Calculations on the gas-phase dissociative ionization e⁻ + BH2(NMe3) → BH2 + NMe3⁺ + 2 e⁻ with r²SCAN-D4//ωB97X-D3(BJ) (remark: not checked against measurements) yield a thermochemical threshold energy at 0 K of 9.21 eV. With PBEsol on r²SCAN geometries, we obtain for the recoil ejection of SiF2 from the surface of initially bare Si(100), with buckled dimers (p(2×2)), then modified (added F: 10.2 per nm²) (kick along the outward normal to the group SiF2 as a whole, which has 2 Si-Si bonds to the surface and whose Si lies 1.49 Å below the highest atom, 1.18 nm² cell at 0 K) (remark: the same calculation in r2SCAN missed its lab check on differences between elements' cohesive energies) a frozen-atom removal energy (to take neutral SiF2 far away with every atom frozen) of 3.25 eV. With r²SCAN, we obtain for Ru (space group P63/mmc, hexagonal) (biaxial tension, εxx = εyy, σzz = 0, z ⊥ (0001)) a mean in-plane true stress (at 12% biaxial strain) of 36.2 GPa, a mean in-plane true stress (at 14% biaxial strain) of 36.1 GPa and a mean in-plane true stress (at 16% biaxial strain) of 33.3 GPa. With ωB97X-D3(BJ), we obtain for gaseous SiMeI3 (name: triiodo(methyl)silane) a Hirshfeld charge on the Si atom of 0.23 e, a Hirshfeld charge on the methyl ligand of -0.05 e and a Hirshfeld charge on each I atom of -0.06 e. With LDA on r²SCAN+rVV10 geometries, we obtain for a freestanding rutile-type TiO2 (P42/mnm) nanosheet with (110) faces and a thickness of 4 cation layers (1:1 replacement of oxygen by NH, 2 per side in a 38 Å² (2×1) cell) (remark: not checked against measurements; these methods wrongly put other TiO2 phases below rutile) an energy relative to the bulk rutile (P42/mnm) phase and free NH3 and H2O at 0 K of 462.7 meV per cation. With HSE, we obtain for a Si dangling bond (backed by three Si, a model of the Pb1 centre) near the interface of SiO2 on (001) silicon (model 2) (depth in Si = 1.1 Å, relative to interface 2) (remark: one site in one model; this method failed its lab check) a vertical level above valence band of Si (charge 0 to -1) of 1.39 eV, a relaxation energy after the vertical transition (charge 0 to -1) of 0.27 eV, a vertical level above valence band of Si (charge -1 to 0) of 0.69 eV, a relaxation energy after the vertical transition (charge -1 to 0) of 0.43 eV and a mass-weighted displacement ΔQ between the charge states (0/-1) of 2.8 amu^½ Å. Calculations on the reaction MoF6 → MoF5* + F* on bare (100) face of TiN (1.16 nm² supercell, gas pressure 10 Pa) with transition-state theory on rev-vdW-DF2//r²SCAN+rVV10 (remark: this method missed its lab check on sticking probabilities; a structure isn't fully relaxed; the path was followed in a higher electronic state) yield a Arrhenius activation energy of the reaction from the adsorbed state (250 °C) of 0.42 eV, a log10 of the rate constant of the reaction from the adsorbed state in s⁻¹ (250 °C) of 9.2, a log10 of the reverse rate constant in s⁻¹ (250 °C) of -8.3 and a log10 of the reaction probability per collision (250 °C) of 0.0. With RPBE//r²SCAN+rVV10, we obtain for the reaction O-H* + SiMe3(NC4H8) → O-SiMe2(NC4H8)* + CH4 (first ligand exchange) on α-cristobalite SiO2(101) with 4.9 single silanols per nm² (1.63 nm² cell) (remark: r2SCAN+rVV10 missed its lab check on barriers) an activation barrier (from the adsorbed state) of 1.97 eV, a transition-state energy (relative to the separated reactants) of 1.99 eV and a reverse barrier (from the adsorbed products) of 2.86 eV. Calculations on thermal ALD of IrAl on Al/Ir-terminated IrAl(110) from Ir(CH2CHCH2)(CO)3, then Al(CH3CH(CH2)CH3)3 (doses: 10 Pa for 2 s then 100 Pa for 10 s, with 5 s purges) with a mean-field microkinetic model on RPBE//rev-vdW-DF2 (worse than guessing on published processes) (remark: this model missed its lab check; growth from the precursor alone may be false; the model has no sink for the precursor's carbon, so any that stays limits growth; self-limited growth, off the film's composition, with solid C favoured; not yet steady) yield a net Al growth per cycle (300 °C) of 0.00 atoms/nm² and a net Ir growth per cycle (300 °C) of 0.25 atoms/nm². Calculations on hydrogen trapped by the nitrogen vacancy in Ti2N (space group P42/mnm, tetragonal) with RPBE on rescaled r²SCAN geometries (remark: not checked against measurements) yield a log10 of the vacancies per host atom needed to trap half of the H (100 °C) of -5.1, a log10 of the vacancies per host atom needed to trap half of the H (400 °C) of -3.0 and a log10 of the vacancies per host atom needed to trap half of the H (800 °C) of -2.0. Calculations on Sc/Nb co-substituted Pca2₁ ZrO2 (Sc on 3.12% of cation sites, Nb on 3.12% of cation sites) (unstressed, one Zr30ScNbO64 SQS, uniform polarization inversion, polar → tetragonal → reversed polar) with HSE06 on r²SCAN+rVV10 geometries (remark: not checked against measurements) yield a switching barrier of 38.8 meV per formula unit. With r²SCAN (VASP), we obtain for Si on Sb's site at the intrinsic stacking fault on (111) in InSb (space group F-43m) (charge -1, relative to its site in the bulk on the polar fault's lower-energy side) (remark: not checked against measurements; uncertain by about 0.005 eV from the potential step across the fault) a site energy (0.5 Å from the fault's middle towards the anion face, in hexagonal stacking) of 0.041 eV, a site energy (3.3 Å from the fault's middle towards the cation face, in hexagonal stacking) of 0.028 eV, a site energy (4.3 Å from the fault's middle towards the anion face, in cubic stacking) of 0.013 eV and a site energy (7.1 Å from the fault's middle towards the cation face, in cubic stacking) of 0.006 eV. Calculations on the gas-phase dissociative ionization e⁻ + WO2(OMe)2 → WO(OMe)2⁺ + O + 2 e⁻ with ωB97M-V//ωB97X-D3(BJ) (remark: not checked against measurements) yield a thermochemical threshold energy at 0 K of 14.09 eV. Calculations on a 6-atom Ni cluster on bare GaN(10-10) (lowest form found, unreacted with the surface) with rev-vdW-DF2 (remark: the same calculation in r2SCAN+rVV10 missed its lab check; the program warned about an electronic state; the flat form isn't level) yield a binding energy per atom against free atoms (positive if bound) of 3.82 eV. Calculations on Zn on Ga's site in β-Ga2O3 (space group C2/m) (charge +1, spin 1, on the Ga site with 4 O at a mean 1.84 Å, about Cs symmetry, nucleus: Ga with 4 O at 1.81 to 1.91 Å, 1.91 Å from the atom with the most spin, mean of 2 alike) with PBEsol on HSE06 geometries (remark: the isotropic part lacks core polarization) yield an isotropic ⁶⁹Ga hyperfine coupling a of -27.0 MHz and an axial ⁶⁹Ga hyperfine coupling b (A∥ = a + 2b) of 0.55 MHz. Calculations on the dissociative attachment of a free electron to FeH(CO)4 (gas phase, products Fe(CO)4⁻ and H) with ωB97M-V//ωB97X-D3(BJ) (remark: not checked against measurements) yield a thermochemical threshold energy at 0 K of 0.65 eV. Calculations on MoNF2(ad) → MoNF(ad) + F(ad) on β-Mo2N(001) (Mo/N-terminated) with r²SCAN+rVV10//rev-vdW-DF2 (remark: this method puts whole depositions too far uphill) yield a reaction energy (each species adsorbed separately) of 0.03 eV. Calculations on the gas-phase dissociation Zr(NMe2)(OH)3⁺ → Zr(OH)3⁺ + NMe2 with ωB97M-V//ωB97X-D3(BJ) (remark: not checked against measurements) yield a dissociation energy at 0 K of 2.64 eV. Calculations on one NO molecule in hydrogen-free a-SiOC containing 9 at.% carbon (Si42C10O64 cell) (most stable location in one simulation box, center-to-nearest-atom distance in undisturbed glass: 3.09 Å, shortest contact: N···O 2.87 Å) with r²SCAN on r²SCAN+rVV10 geometries (remark: not checked against measurements; the glass is a bond-switching model; the search can miss sites where the gas takes an electron or reacts) yield a solution energy (from the free gas, negative if bound) of -0.14 eV. Calculations on tin substituting for gallium together with added hydrogen near the amorphous Al2O3/amorphous InGa3Zn2O8 interface (a-InGa3Zn2O8 side of interface 1, d = 6.3 Å) with r²SCAN (remark: one site in one model; its depth differs with its charge; this method missed its lab check) yield a O-H bond length (charge state +2) of 1.000 Å, a harmonic O-H stretch wavenumber (charge state +2) of 2999 cm-1, an anharmonic O-H stretch wavenumber (charge state +2) of 2583 cm-1, a harmonic O-D stretch wavenumber (charge state +2) of 2183 cm-1 and an anharmonic O-D stretch wavenumber (charge state +2) of 1968 cm-1. Calculations on the gas-phase reaction Ca(OiPr)2 → CaH(OiPr) + Me2CO with ωB97M-V//PBE0-D3(BJ) (remark: not checked against measurements) yield a reaction enthalpy at 298 K of 204.0 kJ/mol, a Gibbs energy of reaction at 298 K and 1 bar of 151 kJ/mol, a Gibbs energy of reaction at 500 K and 1 bar of 113 kJ/mol and a Gibbs energy of reaction at 700 K and 1 bar of 75 kJ/mol. With RPBE//rev-vdW-DF2, we obtain for H* + Ta(CH3O)2* → CH3OH* + Ta(CH3O)* on Al-terminated Al3Ta(110) (remark: the saddle is only one stage's, and another may be higher; DFT didn't follow the whole path) an activation barrier from the separately adsorbed reactants of 1.23 eV. Calculations on HfO2 in the polar orthorhombic Pca2_1 phase ((001) layer strained biaxially by -2%, no domain walls, long axis as 1 and polarization direction as 3, fluorite taken as the nonpolar reference) with r²SCAN+rVV10 (remark: not checked against measurements) yield a piezoelectric constant d33,f of a clamped film (along its normal) of -1.87 pm/V. With HSE06 on r²SCAN+rVV10 geometries, we obtain for Sr-doped wurtzite ZnO with Sr on 16.7% of cation sites (stress-free, single Zn40Sr8O48 special quasirandom structure, collective polarization reversal through the hexagonal-BN-like intermediate) (remark: not checked against measurements) a switching barrier of 147.9 meV per formula unit. With r²SCAN with HSE06 band edges, we obtain for the Cl interstitial (Cl_i) in w-AlN (remark: a lower state may be missing; not converged with the cell's size) a zero phonon line (hole capture at charge -1) of 3.15 eV, a relaxation energy (hole capture at charge -1) of 1.00 eV, a mean phonon energy (hole capture at charge -1) of 70 meV, a lower bound on the Huang Rhys factor (hole capture at charge -1) of 14.4, a classical barrier to nonradiative capture (hole capture at charge -1) of 1.15 eV and an emission width at 300 K (hole capture at charge -1) of 0.66 eV. With harmonic transition-state theory on RPBE//rev-vdW-DF2, we obtain for the reaction RuCp2* → Ru(cyclo[CCHCHCHCH])(Cp)* + H* on Al-terminated RuAl(100) precovered with 5.0 C2H5 per nm² (in-plane cell area 1.61 nm²) (remark: may be too fast, as any rise to the separated fragments isn't counted) a log10 of the reaction probability per collision from the gas (300 °C, if the layer doesn't block it) of -36.7. With r²SCAN+rVV10//rev-vdW-DF2, we obtain for NiCl2* on Ni/Si-terminated NiSi(111) (remark: the same calculation in rev-vdW-DF2 missed its lab check on binding energies) a harmonic free energy of adsorption at 10 Pa (200 °C) of -2.74 eV, a harmonic free energy of adsorption at 10 Pa (300 °C) of -2.48 eV and a harmonic free energy of adsorption at 10 Pa (400 °C) of -2.22 eV. Calculations on a C atom (bonded to 3 H and C; one of 2 alike) of intact adsorbed iPrOH on bare W(110) (coverage 0.88 per nm²) with PBEsol ΔSCF on r²SCAN+rVV10 geometries (remark: not checked against measurements; the hole is probably overscreened in this small cell) yield a core-level C 1s binding-energy shift (relative to C bonded to 3 H and C in gaseous iPrOH, after adding the adsorbate-free surface's work function) of -0.51 eV. With rev-vdW-DF2, we obtain for the sublimation Ga2(NMe2)4(Me)2(s) → Ga2(NMe2)4(Me)2(g) (crystalline molecular solid, P21/c, 4 formula units per primitive unit cell, crystallographic disorder removed in the model) (remark: this method missed its lab check on differences between like compounds; probably too high, as the crystal has no thermal expansion or disorder) a sublimation entropy at 298 K and 1 bar of 236 J/(mol K). Calculations on N2* dissociation to 2 N* on NH/Mo(110) at a coverage of 7.1 NH/nm² (in-plane cell area 1.12 nm²) with harmonic transition-state theory on optB88-vdW//rev-vdW-DF2 (remark: the same calculation in rev-vdW-DF2 missed its lab check on clean surfaces' barriers; the layer has a lower arrangement that the search missed; the layer rearranges into a higher form than its reference, and a lower one may exist; the search may have missed a lower arrangement of the layer) yield a log10 of the forward rate constant in s⁻¹ (200 °C) of 6.5, a log10 of the forward rate constant in s⁻¹ (300 °C) of 7.7, a log10 of the forward rate constant in s⁻¹ (400 °C) of 8.5 and a log10 of the backward rate constant in s⁻¹ (300 °C, per site at unit coverages) of -11.2. With PBE0-D3(BJ)/SMD//B3LYP-D4, we obtain for the aqueous etch step in which H2O, aided by the F⁻ ion, breaks the Si-O bond of the SiO2 model cluster Si(OSiH3)2F-OSiH3 (explicit solvation by 3 further H2O, 1 mol dm⁻³ etchant, by an associative mechanism) (remark: this method missed its lab check) a Gibbs energy barrier at 25 °C (largest rise from the reactants or any minimum reached first) of 53.2 kJ/mol and a log10 of the Eyring rate per bond in s⁻¹ (25 °C, 1 mol/L of etchant) of 3.5. With r²SCAN+rVV10, we obtain for a shorted capacitor of polar (Pca21) Hf0.5Zr0.5O2 (001) between W(110) electrodes (8 cation planes thick, ordered alloy, bcc W strained to fit the film, abrupt single-domain model, polarization counted from cubic fluorite, with 1/2 N added for each outermost cation at its top interface, polarized toward the top interface) (remark: not checked against measurements) an out-of-plane polarization in the film's middle as a share of the bulk's of 106 %.